Calculated properties

r²SCAN+rVV10//rev-vdW-DF2 run on SiH₂I₂* → SiH₂I* + I* on the Si-terminated TaSi₂(10-12) surface with 7.9 CH₃O/nm² preadsorbed, A = 1.53 nm² (remark: the same calculation in rev-vdW-DF2 missed its lab check on clean surfaces' barriers; the layer has a lower arrangement that the search missed; the surface itself rearranges; counts from the reactant's rearranged layer; the top may be too high, as its layer is in a higher form than the reactant's; the search may have missed a lower arrangement of the layer; may include a further rebuilding of the surface; the barrier may be far too high, as the top wasn't joined to the reactant; no saddle, as the path falls straight to the products; further bonds break past the saddle) finished: top of the proposed energy profile, with the gas-phase reactant as the zero of energy = 0.86 eV